Calculated properties

crystal, system, theory, remark, "Zn 1s binding energy shift without final-state effects, relative to the Zn average in the defect-free film [eV]", "Zn 1s BE shift (initial state only, same atom, defective minus pristine) [eV]"
amorphous Ga-Zn-O with Ga:Zn = 1:2, "Zn atom (neighbours O at 1.91, 1.98 and 2.08 Å; H at 1.63 Å; nearest metal Zn at 2.73 Å; 1.63 Å from the defect) at interstitial H (charge -1; as H on metal; nearest metals Zn at 1.6 Å, Zn at 1.7 Å, Zn at 2.0 Å, Zn at 2.7 Å and Zn at 3.4 Å)", DFT-r2SCAN, "not checked against measurements; a learned potential made the glass; usually not the lowest form at this charge; without the cell's charged background, about 0.2 eV higher per unit of positive charge; with the core hole its sign may differ", 0.38, 0.50